Simulation summary

compound  symmetry  case  theory  result
Sc2Ir12P7  P-6  -  r²SCAN  average partial charge on scandium by Bader partitioning 1.73 e; average partial charge on iridium by Bader partitioning -0.35 e; average partial charge on phosphorus by Bader partitioning 0.11 e
ScTiAu4  P4/mmm  -  r²SCAN  Sc 3d partial density of states at the Fermi level per eV per Sc atom 0.30; Ti 3d partial density of states at the Fermi level per eV per Ti atom 1.07; Au 5d partial density of states at the Fermi level per eV per Au atom 0.034
Ca3NiC4  C2/m  -  r²SCAN  plasma frequency 2.99 eV; Fermi velocity v_F (rms) 3.70 ×10⁵ m/s; resistivity–mean free path product (ρλ) 22.4 ×10⁻¹⁶ Ω m²; lowest free-carrier plasma energy 2.33 eV; highest plasma frequency ω_p in any direction 3.54 eV; product of resistivity and electron mean free path along the most favourable axis 17.3 ×10⁻¹⁶ Ω m²
PbFe3(CO3)4  C2  -  HSE06  largest sphere-integrated Fe moment magnitude 3.50 μB
Co4Ni  I4/m  -  r²SCAN  real relative permittivity (n² − k²) at 633 nm -10; imaginary part of the dielectric function at 633 nm 20
Ta2V3Si4  P2_1/c  -  r²SCAN  theoretical band gap including spin-orbit coupling 0.00 eV
TlScSn2Br8  P-1  119Sn Mössbauer parameters  r²SCAN+rVV10  Sn isomer shift δ (vs. CaSnO3 or SnO2) 3.92 mm/s; quadrupole splitting ΔE_Q of Sn 1.00 mm/s; tin electric field gradient (V_zz) -11.6 ×10²¹ V/m²; Sn quadrupolar asymmetry parameter η_Q 0.47
Mn4Cu2Ga3  P-6m2  -  r²SCAN  Mn 3d partial density of states at the Fermi level per eV per Mn atom 0.55; Cu 3d partial density of states at the Fermi level per eV per Cu atom 0.12; Ga 4s partial density of states at the Fermi level per eV per Ga atom 0.038; Ga 4p partial density of states at the Fermi level per eV per Ga atom 0.32
Rb2YAcSe4  P2/m  -  r²SCAN+rVV10 shifted to the HSE06 gap  n(589 nm, E ⊥ ab) 2.24; b-axis refractive index at 589 nm 2.37; a-axis refractive index at 589 nm 2.38
YAgAl3  I4mm  -  r²SCAN  L* (CIELAB colour) 80; CIE 1976 a* coordinate 2; colour coordinate b* 0.00; C*_ab 2
Ba3LaTa2O9  P-3m1  -  r²SCAN  DOS(E_F) (with SOC) 0.25 per eV per atom
ordered W2.5Mo0.5Cr2  P4/mmm  -  r²SCAN  plasma frequency 4.86 eV; Fermi velocity v_F (rms) 5.29 ×10⁵ m/s; resistivity–mean free path product (ρλ) 11.8 ×10⁻¹⁶ Ω m²; lowest free-carrier plasma energy 4.20 eV; highest plasma frequency ω_p in any direction 5.16 eV; product of resistivity and electron mean free path along the most favourable axis 10.8 ×10⁻¹⁶ Ω m²
CrSBr  Pmmn  -  r²SCAN+rVV10  abs(C_Q) for S 3.64 MHz; highest zero-field quadrupole resonance frequency of the S nuclei 2.00 MHz; bromine electric field gradient (V_zz) -21.9 ×10²¹ V/m²; Br quadrupolar asymmetry parameter η_Q 0.06; abs(C_Q) for Br 163 MHz; highest zero-field quadrupole resonance frequency of the Br nuclei 81.6 MHz
Ca2Pt4AlSn3  P-4m2  -  r²SCAN  abs. cross section per particle volume (small sphere in water, 400–700 nm) 30 μm²/μm³; abs. cross section per particle volume (small sphere in water, 700–1350 nm) 5.2 μm²/μm³
C12H8O4  P-1  -  r²SCAN+rVV10  heat of formation -0.34 eV atom⁻¹
AgPbF6  P-1  -  r²SCAN  average partial charge on silver by Bader partitioning 1.36 e; average partial charge on lead by Bader partitioning 2.50 e; average partial charge on fluorine by Bader partitioning -0.64 e